DFT results

Li₂Nb₂SSe₃ [P3m1], (112̄0) facet, 3.4 Å film / PBEsol / γ_surf: 1.1 J/m^2
Ta3Mo [Fm-3m], (110) surface, 9.2 Å film / PBEsol / γ_surf: 2.7 J/m^2
rutile HfO2 [P42/mnm], (001) surface, 9.6 Å film / PBEsol / γ_surf: 1.9 J/m^2
HgP₂ [Cm], (112̄0) facet, 8.3 Å film / MS-PBEl (remark: doubtful: it includes the strain energy of another functional's geometry) / γ_surf: 0.5 J/m^2